Pd₂AgSe₄ in I4₁/amd, tetragonal, substitutional Cu impurity at the Ag site, on 1 of 4 sublattice sites; LDA; density of states within about 0.4 eV of the Fermi level 0.482 states/eV per atom
Zr₆RuInSi in P6̄, hexagonal; BLYP; volume 21.9 Å³/atom
In₇P₆As in Imm2, orthorhombic, substitutional Ge impurity at the In site (site 3 of 4), on 1 of 14 sublattice sites; r²SCAN+D3(BJ)-ATM+SOC (remark: doubtful); substitution energy 1.49 eV
Al4CO4 in Cmc21, (010) surface, 8.6 Å film; HSE06@PBE; calculated smallest direct gap 2.196 eV
Zr2WMoC4 in P2/m; rev-vdW-DF2; density of states within about 0.4 eV of the Fermi level 0.317 states/eV per atom
MgGeAs2 in I-42d, Ta substituting for Ge, 1 in 8; AK13; net spin moment of the cell 1 μB; largest spin moment on one atom 0.772 μB
WRu₅Al₄ in P4/mmm, tetragonal; PBEsol; elastic constant C33 353.6 GPa; elastic constant C44 135.6 GPa; Poisson's ratio (Hill average) 0.294; longitudinal speed of sound in a polycrystal 6.250 km/s; transverse speed of sound in a polycrystal 3.374 km/s; elastic Debye temperature 471.2 K
Pb3Sn2S4Se in I4mm; r2SCAN (remark: doubtful: it includes the strain energy of another functional's geometry); energy of formation -0.55 eV/atom
HfPtSi in Pnma, orthorhombic; HSE06; calculated band gap 0.00 eV
lautite (CuAsS) in Pnma, (110) surface, 7.1 Å film; PBEsol; density of states within about 0.2 eV of the Fermi level 0.145 states/eV per atom
Sr₆PtBi₂ in P6̄2m, hexagonal, neutral vacancy on the Sr sublattice (11-fold site), 27-atom cell, chemical potentials of the pure elements; PBEsol; defect formation energy 1.19 eV
CdHg₂S₃ (100) in I4̄m2, tetragonal, film thickness 6.2 Å; optB88-vdW; ionization energy 5.67 eV
hcp Ru in P6₃/mmc, hexagonal, +1.6% biaxial strain in the (0001) plane; vdW-DF-cx; density of states within about 0.4 eV of the Fermi level 0.827 states/eV per atom
CsSrBr₃ (112̄0) in R3c, rhombohedral, film thickness 4.2 Å; HSEsol; electron affinity 1.95 eV
Co₅Si (110) in P4/mmm, tetragonal, film thickness 7.3 Å; HISS (remark: doubtful: the cells may be in different spin or electronic states, so their differences needn't come from the stated change); work function 4.12 eV
VMnAl₂ in F4̄3m, cubic; PBEsol; lowest optical phonon at the zone centre (negative if imaginary) 212.2 cm⁻¹